Simulation summary

derived from strained cells' stresses (r²SCAN+rVV10) run on PbGeTe2 in R3m, temperature: 600, carriers: holes, doping: 19 finished: P-wave velocity V_P = 3.0 km/s
derived from strained cells' stresses (r²SCAN) run on SrAgP in No. 194 finished: P-wave velocity V_P = 4.6 km/s
derived from strained cells' stresses (r²SCAN+rVV10) run on Cs2AuBi in No. 63, temperature: 600, carriers: electrons, doping: 19 finished: P-wave velocity V_P = 1.8 km/s
DFT-PBEsol run on NaSbTe2 in No. 166, temperature: 600, carriers: holes, doping: 19 finished: P-wave velocity V_P = 3.2 km/s
derived from strained cells' stresses (r²SCAN+rVV10) run on ScInSe2 in No. 166, temperature: 600, bands: hse06, carriers: electrons, doping: 19 finished: P-wave velocity V_P = 4.0 km/s